[r2SCAN-D4/SMD//B3LYP-D4] the aqueous cleavage of the Si-N bond of Si(SiH3)2(NH2)-NHSiH3 (a cluster model of silicon-rich nitride) by OH⁻, 3 further explicit waters, etchant at 1 mol/L, associative path (remark: this method missed its lab check; ωB97M-V's Si-N barriers are far below those from measured etch rates): largest free energy barrier at 25 °C measured from the reactants or any preceding minimum = 47.1 kJ/mol, log10 of the Eyring rate constant per bond (s⁻¹) at 25 °C and 1 M etchant = 4.5
[LC-ωPBE-D3(BJ)/SMD//B3LYP-D4] reaction of HF with Si(GeH₃)(SiH₃)(OH)–GeH₃ (model compound for SiGe) that cleaves the Si–Ge linkage in aqueous solution, extra explicit waters: 3, etchant: 1 M, mechanism: associative, path: alternative to the lowest found (remark: this method missed its lab check; rough, as a constrained structure stands in for a saddle; ωB97M-V's barriers for Ge and SiGe are far above those from measured etch rates): largest free energy barrier at 25 °C measured from the reactants or any preceding minimum = 93.3 kJ/mol
[r2SCAN-D4/SMD//B3LYP-D4] aqueous silicon–hydrogen bond oxidation in the SiH(SiH₃)(OH)–H cluster model of Si with H₂O₂ as the oxidizer, microsolvated by 3 additional H2O, etchant at 1 M, multistep oxidative route, not the lowest identified (remark: this method missed its lab check): largest free energy barrier at 25 °C measured from the reactants or any preceding minimum = 70.0 kJ/mol
[PBE0-D3(BJ)/SMD//B3LYP-D4] the aqueous cleavage of the Si-O bond of Si(OH)F2-OSiH3 (a cluster model of SiO2) by water, 4 further explicit waters, in pure water, associative path (remark: this method missed its lab check): largest free energy barrier at 25 °C measured from the reactants or any preceding minimum = 42.7 kJ/mol, log10 of the reaction rate per bond in 1/s from the Eyring equation for pure water at 25 °C = 5.3
[r2SCAN-D4/SMD//B3LYP-D4] the aqueous cleavage of the Ga-O bond of Ga(OH)2(H2O)-OGa(OH)2(H2O) (a cluster model of Ga2O3) by acetic acid, 3 further explicit waters, etchant at 1 mol/L, a path on which the metal first binds the new group (remark: this method missed its lab check; the metal has fewer neighbors than in many solids, so may react far more easily than its film; the metal may hold too few waters; ωB97M-V's barriers on metals are below measured ones; forms with a further bridge, which can be much lower, were left out): largest free energy barrier at 25 °C measured from the reactants or any preceding minimum = 48.1 kJ/mol, log10 of the Eyring rate constant per bond (s⁻¹) at 25 °C and 1 M etchant = 4.4
[r2SCAN-D4/SMD//B3LYP-D4] aqueous reaction in which the HO₂⁻ anion oxidizes the germanium–silicon bond of the SiGe model cluster GeF₃-SiH₃, microsolvated by 3 additional H2O, etchant at 1 M, multistep oxidative route, not the lowest identified (remark: this method missed its lab check; rough, as a constrained structure stands in for a saddle; ωB97M-V's barriers for Ge and SiGe are far above those from measured etch rates): largest free energy barrier at 25 °C measured from the reactants or any preceding minimum = 131.4 kJ/mol
[DLPNO-CCSD(T)/CBS//B3LYP-D4 plus ωB97M-V/SMD solvation] Si–O bond-breaking reaction between the F⁻ ion and Si(OH)₃-OH under aqueous conditions, with 4 extra explicit water molecules and 1 M etchant, via an associative route (remark: this method missed its lab check): largest free energy barrier at 25 °C measured from the reactants or any preceding minimum = 74.4 kJ/mol, log10 of the Eyring rate constant per bond (s⁻¹) at 25 °C and 1 M etchant = -0.2
[ωB97M-V/C-PCM//B3LYP-D4] cleavage of the Ge–O bond by aqueous F⁻ in the Ge(OGeH₃)₂(OH)-OGeH₃ cluster model of GeO₂, with 3 extra explicit water molecules and 1 M etchant, via an associative route (remark: this method missed its lab check): largest free energy barrier at 25 °C measured from the reactants or any preceding minimum = 62.9 kJ/mol, log10 of the Eyring rate constant per bond (s⁻¹) at 25 °C and 1 M etchant = 1.8
[r2SCAN-D4/SMD//B3LYP-D4] cleavage of the Sc–N bond by aqueous HF₂⁻ in the Sc(OH)F(H₂O)-NHSc(OH)₂(H₂O) cluster model of ScN, extra explicit waters: 3, etchant: 1 M, path: new group binds to the metal first (remark: this method missed its lab check; the metal has fewer neighbors than in many solids, so may react far more easily than its film; the metal may hold too few waters; ωB97M-V's barriers on metals are below measured ones; forms with a further bridge, which can be much lower, were left out): largest free energy barrier at 25 °C measured from the reactants or any preceding minimum = 38.6 kJ/mol, log10 of the Eyring rate constant per bond (s⁻¹) at 25 °C and 1 M etchant = 6.0
[r2SCAN-D4/SMD//B3LYP-D4] F⁻-induced Si–N bond scission in SiF₃-NHSiH₃ (a cluster representing silicon nitride) in water, with 4 extra explicit water molecules and 1 M etchant, via an associative route (remark: this method missed its lab check; ωB97M-V's Si-N barriers are far below those from measured etch rates): largest free energy barrier at 25 °C measured from the reactants or any preceding minimum = 34.9 kJ/mol, log10 of the Eyring rate constant per bond (s⁻¹) at 25 °C and 1 M etchant = 6.7
[PBE0-D3(BJ)/SMD//B3LYP-D4] water-induced Si–O bond rupture facilitated by aqueous H₃PO₄ in the organosilicate low-k model compound Si(CH₃)F₂-OSiH₃, with 3 extra explicit water molecules and 1 M etchant, via an associative route (remark: this method missed its lab check): largest free energy barrier at 25 °C measured from the reactants or any preceding minimum = 59.1 kJ/mol, log10 of the Eyring rate constant per bond (s⁻¹) at 25 °C and 1 M etchant = 2.4
[LC-ωPBE-D3(BJ)/SMD//B3LYP-D4] the aqueous cleavage of the Ge-Ge bond of Ge(GeH3)(OH)F-GeH3 (a cluster model of germanium) by HF, 3 further explicit waters, etchant at 1 mol/L, associative path (remark: this method missed its lab check; ωB97M-V's barriers for Ge and SiGe are far above those from measured etch rates): largest free energy barrier at 25 °C measured from the reactants or any preceding minimum = 158.2 kJ/mol, log10 of the Eyring rate constant per bond (s⁻¹) at 25 °C and 1 M etchant = -14.9
[ωB97M-V/SMD//B3LYP-D4] cleavage of the Si–O bond by aqueous OH⁻ in the Si(OSiH₃)F₂-OSiH₃ cluster model of SiO₂, +6 explicit H2O, 1 M etchant, associative route, 2nd alternative to the lowest route found (remark: this method missed its lab check): largest free energy barrier at 25 °C measured from the reactants or any preceding minimum = 71.4 kJ/mol
[LC-ωPBE-D3(BJ)/SMD//B3LYP-D4] reaction of HF with Si(OH)₂F–OSi(OH)₃ (model compound for SiO₂) that cleaves the Si–O linkage in aqueous solution, with 6 extra explicit water molecules and 1 M etchant, via an associative route (remark: this method missed its lab check): largest free energy barrier at 25 °C measured from the reactants or any preceding minimum = 41.3 kJ/mol, log10 of the Eyring rate constant per bond (s⁻¹) at 25 °C and 1 M etchant = 5.6
[ωB97M-V/SMD//B3LYP-D4] Hf(OSiH₃)₂(OH)-OSiH₃ + OH⁻ reaction in water (Hf–O bond breaking, Hf silicate cluster model), explicit solvation by 3 extra waters, 1 molar etchant, hydrolytic mechanism (remark: this method missed its lab check; the metal has fewer neighbors than in many solids, so may react far more easily than its film; the metal may hold too few waters; ωB97M-V's barriers on metals are below measured ones; forms with a further bridge, which can be much lower, were left out): largest free energy barrier at 25 °C measured from the reactants or any preceding minimum = 61.2 kJ/mol, log10 of the Eyring rate constant per bond (s⁻¹) at 25 °C and 1 M etchant = 2.1
[PBE0-D3(BJ)/SMD//B3LYP-D4] SiF₃–N(CH₃)₂ + H2O (aqueous Si–N cleavage, SiCN cluster model), 3 additional explicit water molecules, pure water, associative pathway, not the lowest one found (remark: this method missed its lab check; a structure keeps a stray imaginary mode; ωB97M-V's Si-N barriers are far below those from measured etch rates): largest free energy barrier at 25 °C measured from the reactants or any preceding minimum = 52.3 kJ/mol
[r2SCAN-D4/SMD//B3LYP-D4] the aqueous cleavage of the Si-Si bond of SiH(SiH3)F-SiH3 (a cluster model of silicon) by NH2O⁻, 3 further explicit waters, etchant at 1 mol/L, associative path (remark: this method missed its lab check): largest free energy barrier at 25 °C measured from the reactants or any preceding minimum = 58.8 kJ/mol, log10 of the Eyring rate constant per bond (s⁻¹) at 25 °C and 1 M etchant = 2.5
[PBE0-D3(BJ)/SMD//B3LYP-D4] cleavage of Ge–O in Ge(GeH₃)₂(OH)–OGeH₃ by HF (aq.), native Ge oxide cluster model, extra explicit waters: 3, etchant: 1 M, mechanism: associative, path: alternative to the lowest found (remark: this method missed its lab check): largest free energy barrier at 25 °C measured from the reactants or any preceding minimum = 56.8 kJ/mol
[LC-ωPBE-D3(BJ)/SMD//B3LYP-D4] aqueous oxidation of the Si-Si bond of Si(OH)3-SiH2PH2 (a cluster model of phosphorus-doped silicon) by H2O2, stepwise oxidation mechanism, 3 additional explicit waters, etchant concentration 1 mol/L (remark: this method missed its lab check): largest free energy barrier at 25 °C measured from the reactants or any preceding minimum = 126.9 kJ/mol, log10 of the Eyring rate constant per bond (s⁻¹) at 25 °C and 1 M etchant = -9.4
[ωB97M-V/C-PCM//B3LYP-D4] NH₃-assisted oxidation of Si(OSiH₃)₂(SiH₃)-H at its Si-H bond by H₂O₂ in aqueous solution (Si native oxide cluster model), stepwise oxidation by 1 molar preassociated etchant with 3 added explicit waters (remark: this method missed its lab check; probably too high, as this functional overestimates saddles with a long O-O bond): largest free energy barrier at 25 °C measured from the reactants or any preceding minimum = 89.4 kJ/mol, common logarithm of the transition-state theory (TST) rate per bond per second with 1 molar pre-associated etchant at 25 °C = -2.9
[DLPNO-CCSD(T)/CBS//B3LYP-D4 plus ωB97M-V/SMD solvation] hydrolytic cleavage of the silicon–oxygen bond of the SiO₂ model compound Si(OH)F₂-OSiH₃ by H₃O⁺ in aqueous acid, no added explicit water, 1 mol L⁻¹ etchant, associative reaction path (remark: this method missed its lab check; with so few waters the barrier may be far off): largest free energy barrier at 25 °C measured from the reactants or any preceding minimum = 99.2 kJ/mol, log10 of the Eyring rate constant per bond (s⁻¹) at 25 °C and 1 M etchant = -4.6
[LC-ωPBE-D3(BJ)/SMD//B3LYP-D4] NH₃-mediated Ge–Si bond hydrolysis in GeH(OH)₂–SiH₃ (SiGe cluster model) in water, with 3 extra explicit water molecules and 1 M etchant, via an associative route (remark: this method missed its lab check; ωB97M-V's barriers for Ge and SiGe are far above those from measured etch rates): largest free energy barrier at 25 °C measured from the reactants or any preceding minimum = 131.9 kJ/mol, log10 of the Eyring rate constant per bond (s⁻¹) at 25 °C and 1 M etchant = -10.3
[ωB97M-V/C-PCM//B3LYP-D4] aqueous oxidation of the Si-B bond of Si(OH)3-BH3⁻ (a cluster model of boron-doped silicon) by HO2⁻, one-step oxidation, [etchant] = 1 M, 3 extra explicit H2O (remark: this method missed its lab check; continuum solvation is poor at so high a charge): largest free energy barrier at 25 °C measured from the reactants or any preceding minimum = 87.9 kJ/mol, log10 of the Eyring rate constant per bond (s⁻¹) at 25 °C and 1 M etchant = -2.6
[r2SCAN-D4/SMD//B3LYP-D4] Si(GeH₃)(OH)₂–GeH₃ + H2O (aqueous Si–Ge cleavage, SiGe cluster model), associative route in pure H₂O, 2 explicit waters in addition to the reactants (remark: this method missed its lab check; ωB97M-V's barriers for Ge and SiGe are far above those from measured etch rates): largest free energy barrier at 25 °C measured from the reactants or any preceding minimum = 65.9 kJ/mol, log10 of the reaction rate per bond in 1/s from the Eyring equation for pure water at 25 °C = 1.2
[ωB97M-V/SMD//B3LYP-D4] the aqueous oxidation of the Si-C bond of SiF3-CH2SiH3 (a cluster model of SiC or SiCO) by H2SO5, 3 further explicit waters, etchant at 1 mol/L, its parts already together, multistep oxidation (remark: this method missed its lab check; B3LYP-D4 and ωB97M-V disagree, so the saddle may be misplaced; probably too high, as this functional overestimates saddles with a long O-O bond): largest free energy barrier at 25 °C measured from the reactants or any preceding minimum = 148.5 kJ/mol, common logarithm of the transition-state theory (TST) rate per bond per second with 1 molar pre-associated etchant at 25 °C = -13.2
[ωB97M-V/C-PCM//B3LYP-D4] the aqueous cleavage of the B-O bond of B(OH)2-OSi(OH)3 (a cluster model of borosilicate glass) by HF, 4 further explicit waters, etchant at 1 mol/L, an alternative to the lowest path found, associative path (remark: this method missed its lab check): largest free energy barrier at 25 °C measured from the reactants or any preceding minimum = 56.7 kJ/mol
[ωB97M-V/SMD//B3LYP-D4] the aqueous cleavage of the Al-O bond of AlCl2(H2O)-OAl(OH)2(H2O) (a cluster model of Al2O3) by HF with H3O⁺, 3 further explicit waters, etchant at 1 mol/L, its parts already together, a path on which the metal first binds the new group (remark: this method missed its lab check; the metal has fewer neighbors than in many solids, so may react far more easily than its film; the metal may hold too few waters; ωB97M-V's barriers on metals are below measured ones; forms with a further bridge, which can be much lower, were left out): largest free energy barrier at 25 °C measured from the reactants or any preceding minimum = 45.7 kJ/mol, common logarithm of the transition-state theory (TST) rate per bond per second with 1 molar pre-associated etchant at 25 °C = 4.8
[LC-ωPBE-D3(BJ)/SMD//B3LYP-D4] aqueous reaction in which the ClO⁻ anion oxidizes the germanium–silicon bond of the SiGe model cluster Ge(SiH₃)₂(OH)-SiH₃, concerted oxidation pathway, an alternative to the lowest one located, 3 additional explicit waters, etchant concentration 1 mol/L (remark: this method missed its lab check; only the oxidant's O transfer was searched, and its Cl transfer may be much faster; ωB97M-V's barriers for Ge and SiGe are far above those from measured etch rates): largest free energy barrier at 25 °C measured from the reactants or any preceding minimum = 47.0 kJ/mol
[ωB97M-V/C-PCM//B3LYP-D4] SiF₃-N(SiH₃)₂ + H₃O⁺ acid hydrolysis reaction in water (Si–N cleavage, silicon nitride cluster model), with 1 additional explicit H₂O, etchant 1 mol/L, alternative associative mechanism, not the lowest-barrier path found (remark: this method missed its lab check; with so few waters the barrier may be far off; ωB97M-V's Si-N barriers are far below those from measured etch rates): largest free energy barrier at 25 °C measured from the reactants or any preceding minimum = 79.8 kJ/mol
[r2SCAN-D4/SMD//B3LYP-D4] the aqueous cleavage of the Zr-O bond of Zr(OH)F2-OZr(OH)3 (a cluster model of ZrO2) by HCl, 3 further explicit waters, etchant at 1 mol/L, its parts already together, an alternative to the lowest path found, a path on which the metal first binds the new group (remark: this method missed its lab check; the metal has fewer neighbors than in many solids, so may react far more easily than its film; the metal may hold too few waters; ωB97M-V's barriers on metals are below measured ones; forms with a further bridge, which can be much lower, were left out): largest free energy barrier at 25 °C measured from the reactants or any preceding minimum = 59.0 kJ/mol
[LC-ωPBE-D3(BJ)/SMD//B3LYP-D4] the aqueous cleavage of the B-O bond of B(OH)2-OSi(OH)3 (a cluster model of borosilicate glass) by OH⁻, 6 further explicit waters, etchant at 1 mol/L, associative path (remark: this method missed its lab check): largest free energy barrier at 25 °C measured from the reactants or any preceding minimum = 46.1 kJ/mol, log10 of the Eyring rate constant per bond (s⁻¹) at 25 °C and 1 M etchant = 4.7
[DLPNO-CCSD(T)/CBS//B3LYP-D4 plus ωB97M-V/SMD solvation] Si nitride Si-N bond cleavage by HF₂⁻ (SiF₃-NHSiH₃ cluster, aqueous phase), with 2 extra explicit water molecules and 1 M etchant, via an associative route (remark: this method missed its lab check; a deeper minimum may come first, from which it would be higher; ωB97M-V's Si-N barriers are far below those from measured etch rates): largest free energy barrier at 25 °C measured from the reactants or any preceding minimum = 25.7 kJ/mol, log10 of the Eyring rate constant per bond (s⁻¹) at 25 °C and 1 M etchant = 8.3